Within one-shot HSE06 on r2SCAN+rVV10 orbitals and geometries, a freestanding TiO2 thin film with (110) surfaces and 3 cation layers derived from the orthorhombic α-PbO2-type structure (Pbcn) (Miller indices referred to a 4.5 × 5.5 × 4.9 Å cell, clean surface) (remark: not checked against measurements) is found to have a surface energy σ (mean of both faces) of 1.0 J/m².

Within LDA on r2SCAN+rVV10 geometries, a free-standing α-Al2O3(10-10) thin film (corundum, R-3c, 12 cation layers) (hkl in the 4.8 × 4.8 × 13.0 Å cell setting, 2 NH3/62 Å² adsorbed on each face) (remark: not checked against measurements) is found to have a surface energy σ (mean of both faces, relative to the crystal and free NH3 at 0 K) of 1.4 J/m², a total energy referenced to the bulk alpha phase (corundum structure, R-3c) and isolated NH3 molecules (T = 0 K) of 222.3 meV per cation and an E_ads per NH3 on the clean slab (negative if exothermic) of -2.324 eV.

Within r2SCAN on r2SCAN+rVV10 geometries, a free-standing (001) film of 2 cation layers cut from tetragonal (P42/nmc) HfO2 (indexed on a 3.6 × 3.6 × 5.2 Å cell, bare, held to its symmetry) (remark: not checked against measurements; keeps its phase only while its symmetry is held) is found to have a surface energy σ (mean of both faces) of 1.4 J/m², an energy measured from that of the bulk P21/c monoclinic structure of 1239.3 meV per cation and an abs(E_vac(top face) − E_vac(bottom face)) of 0.00 eV.

Within r2SCAN on r2SCAN+rVV10 geometries, a free-standing (100) film of 6 cation layers cut from non-polar orthorhombic (Pbcn) Hf0.5Zr0.5O2 (indexed on a 4.9 × 5.7 × 5.2 Å cell, Hf and Zr in alternate planes, with 2 H2O taken up on each face per 30 Å² cell) (remark: the same calculation in r2SCAN+rVV10 missed its lab check) is found to have a surface energy σ (mean of both faces, relative to the crystal and free H2O at 0 K) of -0.1 J/m² and an E_ads per H2O on the clean slab (negative if exothermic) of -1.947 eV.

Within r2SCAN+rVV10, a slab model of the monoclinic ZrO2 (111) surface (P21/c, free-standing, 5 cation layers) (pristine surfaces, 2D lattice optimized, areas of the initial as-cut cell) (remark: not checked against measurements) is found to have a surface energy σ (mean of both faces) of 1.5 J/m², an energy measured from that of the bulk P21/c monoclinic structure of 463.6 meV per cation and an abs(E_vac(top face) − E_vac(bottom face)) of 0.00 eV.

Within LDA on r2SCAN+rVV10 geometries, a free-standing (10-11) film of 4 cation layers cut from hexagonal (P-3m1) La2O3 (Miller indices referred to a 3.9 × 3.9 × 6.1 Å cell, clean surface) (remark: not checked against measurements) is found to have a surface energy σ (mean of both faces) of 1.3 J/m², an energy relative to the bulk hexagonal (P-3m1) phase of 566.1 meV per cation and an abs(E_vac(top face) − E_vac(bottom face)) of 0.01 eV.

Within r2SCAN on r2SCAN+rVV10 geometries, a freestanding SnO2 thin film with (001) surfaces and 4 cation layers derived from the orthorhombic α-PbO2-type structure (Pbcn) (Miller indices referred to a 4.7 × 5.7 × 5.2 Å cell, clean surface) (remark: not checked against measurements; it may have no barrier to the lower form; only metastable) is found to have a surface energy σ (mean of both faces) of 1.7 J/m², a relative energy with respect to the bulk rutile phase (P42/mnm) of 757.6 meV per cation and an abs(E_vac(top face) − E_vac(bottom face)) of 0.19 eV.

Within PBEsol, the (210) face of molybdenum disilicide (MoSi2) (C11b structure, unreconstructed, vicinal to (110)) (remark: not checked against measurements) is found to have a surface energy σ of 2.7 J/m².

The (10-11) face of hexagonal tantalum disilicide (TaSi2) in P6422, No. 181 (outer planes as cut: TaSi/Si/Si/Si at depths of 0.0/0.5/1.1/1.2 Å) was studied in optB88-vdW//rev-vdW-DF2 (remark: not checked against measurements), where its surface energy σ (at mid-range chemical potentials) equals 2.3 J/m².

Within optB88-vdW//rev-vdW-DF2, the (310) face of cubic cobalt monosilicide (CoSi) in P213, No. 198 (outer planes as cut: Si/Si/Co/Si at depths of 0.0/0.2/0.3/0.6 Å) (remark: not checked against measurements) is found to have a surface energy σ (at mid-range chemical potentials) of 2.1 J/m².

Within rev-vdW-DF2, the (10-11) face of hexagonal niobium disilicide (NbSi2) in P6422, No. 181 (outer planes as cut: Si/Si/Si/NbSi at depths of 0.0/0.1/0.7/1.2 Å) (remark: not checked against measurements) is found to have a surface energy σ (at mid-range chemical potentials) of 2.2 J/m², a surface energy σ (Si-poor limit) of 2.3 J/m² and a surface energy σ (Si-rich limit) of 2.1 J/m².

Within r2SCAN+rVV10, a (100) slab in vacuum with 8 cation layers cleaved from bulk rock-salt MgO (space group Fm-3m) (oxygen added in peroxide form, 1 O per side in a 35 Å² (2×2) cell) (remark: not checked against measurements) is found to have a surface energy σ (mean of both faces, relative to the crystal and free O2 at 0 K) of 1.6 J/m², an energy relative to the bulk rock salt (Fm-3m) phase and free O2 at 0 K of 222.1 meV per cation, a peroxide formation energy per added O, referenced to the clean slab and O2 (negative = exothermic) of 0.745 eV, an abs(E_vac(top face) − E_vac(bottom face)) of 0.00 eV and an ionisation energy change ΔIE from the bare film (bulk band-edge reference, two-face average) of 1.01 eV.